First-principles data

SrNiF6 (R-3m), pressure: 12 GPa by PBEsol -> wavenumber of the lowest-lying optical phonon at the Brillouin zone centre (negative if imaginary) -102.1 cm-1
WN2 (tungsten dinitride) (P-6m2) by r²SCAN -> wavenumber of the lowest-lying optical phonon at the Brillouin zone centre (negative if imaginary) 564.8 cm-1, direction-averaged optical dielectric constant 13.24, static refractive index n(0) averaged over directions 3.639
MgYScAl (F-43m) by OFR2 -> calculated electronic band gap 0.0 eV
ordered Sn0.9Si0.1 (R3m) by PBEsol -> enthalpy of formation 0.1 eV/atom
AlB2 (aluminum diboride) (P6/mmm), uniaxial [0001] strain of +1%, laterally clamped by HISS -> calculated electronic band gap 0.0 eV
MoRh2Al3 (P4/mmm) by PBEsol -> enthalpy of formation -0.7 eV/atom
Sc2MoN4 (Fddd) by MS-B86bl -> CBM effective mass 0.40 m_e
MgAl2ZrO6 (P-3m1) by PBEsol -> bulk modulus K 182 GPa
AgCuZn4 (P4/mmm) by WC (remark: doubtful: it includes the strain energy of another functional's geometry) -> enthalpy of formation 0.1 eV/atom
ordered PdIn0.5Ga0.5 (P4/mmm) by RPA@r2SCAN -> enthalpy of formation -0.6 eV/atom
ordered Mg0.5Hg0.5S (P-4m2) by HSE06 -> calculated electronic band gap 2.0 eV
BaYPd2Ga2 (P-3m1) by PBEsol -> elastic stiffness constant C33 68.45 GPa, elastic stiffness constant C44 12.54 GPa, unscreened plasma energy averaged over polarisation directions 4.244 eV, basal-plane Drude plasma energy ħω_p 4.788 eV, c-axis Drude plasma frequency 2.860 eV, bulk resistivity × MFP, directional mean 14.28 10⁻¹⁶ Ω m²